{"formula": "the gas-phase protolysis VCl4 + CH3CH(CH3)OH → V(CH3CH(CH3)O)Cl3 + HCl", "xc": "transition-state theory with Eckart tunneling on ωB97M-V//ωB97X-D3(BJ)", "remark": "this method missed its lab check on rates", "log10(k_∞/cm³ molecule⁻¹ s⁻¹) at 100 °C": -16.0, "log10(k_∞/cm³ molecule⁻¹ s⁻¹) at 200 °C": -15.7, "log10(k_∞/cm³ molecule⁻¹ s⁻¹) at 300 °C": -15.6, "log10(k_∞/cm³ molecule⁻¹ s⁻¹) at 400 °C": -15.4}
{"formula": "La on Ti's site in a stack of monoclinic HfO2(010) between TiN(001) electrodes with 7.5 more O per nm²", "case": "in the electrode's outer plane at interface 1, at a site bonded to 5 N + 1 O, 9.4×10¹³ per cm²", "xc": "hybrid DFT (HSE06)", "remark": "one site in one model; only its sign was checked against measurements", "change in n-type Schottky barrier height, ΔSBH_n (positive with rising EWF) [eV]": 0.02}
{"formula": "clean Ge(100)-p(2×2) with buckled dimers", "case": "C atom (in C5H5; bonded to H and 2 C; C-C 1.41 to 1.45 Å; one of 2 alike) of the adsorbed product of the step MgCp2 → Mg(C5H5)* + C5H5*, coverage 0.78 per nm²", "xc": "r2SCAN+rVV10", "remark": "the product may have lower forms", "interatomic distance between bonded C and H atoms [Å]": 1.09, "vertical position with respect to the top non-H surface atom prior to adsorption [Å]": 1.5}
{"formula": "CdTe", "case": "hydrogen–chlorine defect pair (H_i–Cl_Te), charge 0, Cs symmetry, local vibrational mode: the 2nd highest of 4, a bend or wag of H across its bonds to Cd and Cd", "xc": "DFT (r2SCAN)", "Δω_harm (H→D at the defect) [cm^-1]": -181.9, "ratio of harmonic wavenumbers before and after replacing the H atom in the defect with deuterium": 1.398}
{"formula": "(110) surface of silicon with every outermost atom terminated by a single hydrogen atom", "case": "etch step (*Si)(*SiH)2Si• + CH3Cl(g) → (*Si)(*SiH)2SiCl + CH3(g) (the dangling bond taking Cl from CH3Cl), 1.25 nm² cell", "xc": "transition-state theory on HSE06-D3(BJ)//r2SCAN+rVV10 with a CCSD(T) cluster correction", "remark": "this method missed its lab check on barriers; semilocal DFT tends to lower or remove radicals' barriers", "log10 of the elementary-step rate per free surface site in s⁻¹ from the gas at p = 1 Torr and T = 25 °C": -2.5, "log10 of the elementary-step rate per free surface site in s⁻¹ from the gas at p = 1 Torr and T = 250 °C": 0.0, "log10 of the elementary-step rate per free surface site in s⁻¹ from the gas at p = 1 Torr and T = 600 °C": 1.5, "log10 of the rate constant in s⁻¹ for reaction from the adsorbed state at 25 °C": 3.9, "log10 of the rate constant in s⁻¹ for reaction from the adsorbed state at 250 °C": 7.5}
{"formula": "CH3C(CH2)OH(ads) → CH3C(CH)OH(ads) + H(ads) on Al-terminated NiAl(100)", "xc": "rev-vdW-DF2", "remark": "further bonds break past the saddle", "C-H bond length in the transition state (breaking bond) [Å]": 1.76, "ν‡ (magnitude of the imaginary frequency, fixed slab) [cm^-1]": 1065, "q_ads(TS), net Bader charge [e]": -2.20, "ΔE_ZPE‡ for the forward reaction [eV]": -0.16}
{"formula": "ligand exchange in water (C6H15NO3 + [Ce(H2O)8]³⁺ ⇌ [Ce(C6H15NO3)(H2O)5]³⁺ + 3 H2O)", "case": "ligand, in any protonation state: triethanolamine", "xc": "PBE0-D3(BJ)/SMD//B3LYP-D4 with 12 explicit outer waters", "remark": "the same calculation in ωB97M-V/SMD missed its lab check; the method's mean absolute error on like measurements is 3.3 log units", "log10 of the complex formation constant at 25 °C": 5.1}
{"formula": "dissociation of adsorbed CH3CH(CH3)OH into adsorbed CH3CH(CH2)OH and H on C6H6-precovered Mo(110) (1.7 C6H6 per nm²)", "case": "1.75 nm² cell", "xc": "r2SCAN+rVV10//rev-vdW-DF2", "remark": "the same calculation in rev-vdW-DF2 missed its lab check on clean surfaces' barriers; any barrier to entering the layer is left out", "apparent activation energy relative to the gas-phase reactant [eV]": 0.04}
{"formula": "reconstructed clean monoclinic HfO2(001) after replacing O with S at a density of 2.8 per nm²", "case": "recoil ejection of S from the surface, kick along the outward normal to the S atom, which has 2 S-Hf bonds to the surface and is outermost, 1.06 nm² cell at 0 K", "xc": "r2SCAN molecular dynamics", "remark": "not checked against measurements", "estimated outward kinetic energy E_k retained by the sulfur atom after ejection by a recoil of 8.662 eV [eV]": 0.30, "estimated outward kinetic energy E_k retained by the sulfur atom after ejection by a recoil of 11.37 eV [eV]": 3.14}
{"formula": "gaseous SiH2(NCO)", "case": "name: dihydrido(isocyanato)silicon", "xc": "binary-encounter-Bethe (BEB) theory on Hartree-Fock orbitals with an ωB97M-V threshold", "remark": "this method missed its lab check", "peak electron-impact total ionization cross section (TICS) [Å²]": 7.76}
{"formula": "the reaction WH2Cp2(g) + 10 H2O2(g) → W(s) + 10 CO2(g) + 16 H2(g)", "xc": "rev-vdW-DF2", "remark": "this method missed its lab check, putting depositions too far uphill", "electronic reaction energy ΔE_r [eV]": -26.75, "reaction Gibbs energy at 200 °C with all gaseous species at partial pressures of 1 bar [eV]": -37.98, "reaction Gibbs energy at 300 °C with all gaseous species at partial pressures of 1 bar [eV]": -39.73, "reaction Gibbs energy at 400 °C with all gaseous species at partial pressures of 1 bar [eV]": -41.51}
{"formula": "added nickel atom in amorphous SiOₓ at x = 1.75", "case": "charge +2, Fermi level at mid-gap, mean over cells' lowest sites", "xc": "DD-PBE0 on r2SCAN geometries", "remark": "not checked against measurements; the glass is a bond-switching model", "E_sol (ref. free Ni atom) [eV]": 0.72}
{"formula": "the reaction Al(iPr-amd)(CH3)2* → Al(CH3)2* + iPr-amd* on Al/Cu-terminated η2-CuAl(001) (axes b < c < a)", "case": "iPr-amd: N,N'-diisopropylacetamidinate", "xc": "harmonic transition-state theory on rev-vdW-DF2", "remark": "this method missed its lab check on barriers", "log10 k_fwd (s⁻¹) at 200 °C": 12.7, "log10 k_fwd (s⁻¹) at 300 °C": 13.0, "log10 k_fwd (s⁻¹) at 400 °C": 13.1, "log10 of the reverse reaction rate per site in s⁻¹ at unit coverages and 300 °C": 7.0, "reactive sticking coefficient at 300 °C (log10)": 0.0}
{"formula": "F-covered Ag(111) at a coverage of 10.4 F atoms/nm², starting from the clean surface", "case": "0.86 nm² cell", "xc": "rev-vdW-DF2//r2SCAN+rVV10", "remark": "a rebuilt layer, which a real surface needn't reach; r2SCAN+rVV10 missed its lab check on level shifts", "Φ [eV]": 6.42, "ΔΦ relative to the unmodified surface [eV]": 1.68}
{"formula": "amorphous ternary oxide containing indium and gallium in a mole ratio of 1 to 2", "case": "O atom (bonded to 3 Ga; 3.90 Å from the defect) at interstitial H (charge -1; as a hydroxyl; nearest metals Ga at 2.4 Å, In at 2.7 Å, Ga at 2.8 Å, Ga at 3.1 Å and Ga at 3.2 Å)", "xc": "DFT (r2SCAN)", "remark": "not checked against measurements; a learned potential made the glass; metals trap two of the electrons, and in HSE06 such forms are almost never as stable as charge +1; includes a lasting rearrangement of the glass; without the cell's charged background, about 0.2 eV higher per unit of positive charge; with the core hole its sign may differ", "initial-state oxygen 1s core-electron binding energy minus its mean value in the film without defects [eV]": -0.20, "initial-state O 1s core-level binding energy shift relative to the same atom in the defect-free structure [eV]": -0.07}
{"formula": "Co", "sg": "P6_3/mmc", "case": "in uniaxial strain normal to (10-10), lateral lattice held", "xc": "DFT-PBEsol", "remark": "past the first instability in PBEsol", "volume strain ε_V in tension at ε = 15% [%]": 15.0, "volume strain ε_V in tension at ε = 18% [%]": 18.0, "volume strain ε_V in tension at ε = 21% [%]": 21.0, "volume strain ε_V in tension at ε = 24% [%]": 24.0, "volume strain ε_V in tension at ε = 27% [%]": 27.0, "volume strain ε_V in tension at ε = 30% [%]": 30.0}
{"formula": "hexagonal BN", "case": "magnesium incorporated on the boron sublattice (Mg_B), at the measured lattice, charge +1, spin 1, about C3v symmetry", "xc": "r2SCAN on HSE06 geometries", "remark": "such values missed their lab check; not corrected for spin contamination", "spin-spin contribution to the zero-field splitting D [MHz]": 1979, "magnitude of the zero-field splitting parameter E (spin-spin contribution only) [MHz]": 0.00}
{"formula": "Mo at the Σ27(115)[1-10] STGB in fcc Cu", "case": "most stable site, one solute atom per 1.00 nm²", "xc": "DFT (r2SCAN)", "smallest Mo-Cu spacing around the Mo solute [Å]": 2.55, "QTAIM charge of the Mo solute [e]": 0.59, "Hirshfeld magnetic moment of the Mo solute [μ_B]": 0.97, "atomic volume of the Mo solute (Voronoi) [Å3]": 13.1}
{"formula": "OH-terminated α-cristobalite SiO2(101) with 4.9 single Si-OH groups per nm²", "case": "band of the bend of OH bonded to Si (the highest in wavenumber of 4 such; one mode per cell) at the reacting site after the step O-Ru(C5H5)* + HCOOH → O-Ru(O2CH)* + CpH (earlier: RuCp2 binds at O-H and loses Cp as CpH), 1.6 nm² cell", "xc": "r2SCAN+rVV10", "remark": "not checked against measurements; the product may have lower forms", "IR intensity per cell with the field normal to the surface [km/mol]": 5.3}
{"formula": "rutile MgF2", "case": "platinum at an interstitial site (Pt_i)", "xc": "r2SCAN with HSE06 band edges", "remark": "a further charge may be stable; a lower state may be missing; the carriers may be the host's own; a charge may not be stable", "highest thermodynamically stable charge state [e]": 4}
{"formula": "amorphous mixed oxide of indium, gallium and zinc in the atomic proportions 1:2:1", "case": "Zn atom (bonded to 4 O; 2.90 Å from the defect) at an O vacancy (charge 0; the missing O was bonded to 1 In and 2 Ga; nearest metals Ga at 1.5 Å, Ga at 1.6 Å, In at 2.3 Å, Zn at 2.9 Å and Zn at 2.9 Å)", "xc": "LAK on r2SCAN geometries", "remark": "such values missed their lab check; a learned potential made the glass", "⁶⁷Zn quadrupole coupling constant (C_Q) [MHz]": 14.5}
{"formula": "rutile TiO2", "case": "rhodium incorporated on the titanium sublattice (Rh_Ti), net spin 3 μB at charge +2 and 2 μB at charge +1", "xc": "DFT (r2SCAN)", "remark": "depends on the cell's size; from an extrapolated curve; such values missed their lab check", "reorganisation energy λ for q = +2, starting at the q = +1 equilibrium geometry [eV]": 0.66, "dimensionless Huang–Rhys coupling constant S for the defect relaxing in charge state +2 from its charge +1 geometry": 15}
{"formula": "CH3OH* dissociation into CH3O* + H* on the Rh(111) surface at an acac coverage of 1.3 nm⁻²", "case": "1.57 nm² cell, acac: acetylacetonate", "xc": "RPBE//rev-vdW-DF2", "remark": "not checked against measurements", "ΔE_r (each adsorbed species calculated separately) [eV]": 0.24}
{"formula": "gaseous Zr(NEtMe)", "case": "name: (ethylmethylamido)zirconium", "xc": "binary-encounter-Bethe (BEB) theory on G0W0 levels//ωB97X-D3(BJ)", "remark": "not checked against measurements; a ground state's spin is unsure", "peak electron-impact total ionization cross section (TICS) [Å²]": 18.9, "electron energy at which the ionization cross section peaks [eV]": 61}
{"formula": "low-density amorphous structure of InGaZnO4 at 5.53 grams per cubic centimetre", "case": "O atom (of a hydroxyl; neighbours In at 2.18 Å (which has 5 O), In at 2.30 Å (5 O), In at 2.35 Å (6 O); H at 0.977 Å; 0.98 Å from the defect) at interstitial H (charge +1; as a hydroxyl; nearest metals In at 2.6 Å, In at 2.6 Å, In at 2.7 Å, Ga at 2.8 Å and Ga at 2.8 Å), 1 eV broadening, energy scale calibrated to ZnO's measured peak", "xc": "r2SCAN with half a core hole", "remark": "not checked against measurements; a learned potential made the glass; includes a lasting rearrangement of the glass", "σ_peak (O K-edge absorption, 1st of 3 peaks) [Mb]": 0.92, "O K-edge XAS intensity at the top of peak 2 of 3 (as a cross section) [Mb]": 1.59, "photoabsorption cross-section σ at the 3rd of 3 O K-edge peaks [Mb]": 0.46}
{"formula": "aqueous reaction H2O + [SiF3(OAl(OH)3)]⁻ → SiF3(OH) + [Al(OH)4]⁻", "case": "undissociated molecules at 1 mol/L in pure water, no explicit solvent", "xc": "PBE0-D3(BJ)/SMD//B3LYP-D4", "remark": "checked against only a few measurements", "ΔG at 25 °C [kJ mol⁻¹]": 41.9}
{"formula": "gas-phase dissociative electron attachment e⁻ + La(tBu)Cl2 → La(tBu)Cl⁻ (rearranged) + Cl", "xc": "CCSD(T)//ωB97X-D3(BJ)", "remark": "not checked against measurements; spin-contaminated", "0 K thermochemical limit for the reaction [eV]": 4.27}
{"formula": "a free-standing (100) film of 6 cation layers cut from antipolar orthorhombic (Pbca) Hf0.5Zr0.5O2", "case": "indexed on a 10.0 × 5.2 × 5.1 Å cell, Hf and Zr in alternate planes, with 1 × (O replaced by NH) on each face per 27 Å² cell", "xc": "r2SCAN on r2SCAN+rVV10 geometries", "remark": "not checked against measurements; the bare film is only metastable", "reaction energy ΔE per replacement of O with NH on the pristine film, consuming NH3 and releasing H2O (negative if favourable) [eV]": 1.163}
{"formula": "Ru", "sg": "P6_3/mmc", "case": "cleavage along a (0001) plane doped with Nb at Ru sites, 3.95 Nb per nm² or 1 per 4 primitive cells of the plane, neutral cell, cut between atomic planes 2.13 Å apart", "xc": "PBEsol on rescaled r2SCAN geometries", "remark": "not checked against measurements", "relaxed work of separation W_sep (both surfaces combined) [J/m^2]": 5.96}
{"formula": "monoclinic ZrO2", "sg": "P2_1/c", "case": "strontium–germanium defect pair (Sr_Zr–Ge_Zr), in its lowest form at each charge", "xc": "DD-r2SCAN", "remark": "not checked against measurements", "relaxation volume in charge state -2 with the Fermi level at the valence band maximum [Å3]": 11.1, "ΔV_rel (q = -2, E_F = E_C) [Å3]": 10.5, "∂E^f/∂ε_biax, (001) plane, tensile ε > 0, q = -2, E_F = VBM [meV/%]": -110, "first derivative of the defect formation energy with respect to tensile strain, [100] uniaxial stress, q = -2, Fermi level pinned at the top of the valence band [meV/%]": -144}
{"formula": "dissociation of [Ti(NH3)(H2O)5]³⁺ into [Ti(NH3)(OH)(H2O)4]²⁺ and H⁺ in water", "xc": "ωB97M-V/SMD//B3LYP-D4 with 12 explicit outer waters", "remark": "this method missed its lab check; the method's mean absolute error on like measurements is 1.6 log units", "pKa value at 25 °C": -0.8, "standard Gibbs free energy of reaction at 25 °C [kJ mol⁻¹]": -4.8}
{"formula": "pseudomorphic Al0.25Ga0.75N on GaN(0001)", "case": "N atom (bonded to 4 Ga at 1.91 to 1.97 Å; 2.4 Å from the defect's centre; 4.3 Å into the GaN from the interface at the Ga face (0001) of GaN) at interstitial H (charge -1; 2.9 Å into the GaN from the interface at the Ga face (0001) of GaN) in a stack", "xc": "PBEsol ΔSCF on HSE06 geometries", "remark": "atoms' shifts narrowly missed their lab check; one small model of the interface; the alloy is an ordered stand-in", "N 1s core-level shift (CLS) from the mean binding energy inside the GaN in the absence of the defect [eV]": -0.72, "N 1s initial-state shift with respect to the average binding energy in the interior of the GaN without the defect [eV]": -0.70, "screening contribution to the N 1s core-level shift, referenced to the average inside the GaN without the defect [eV]": -0.02}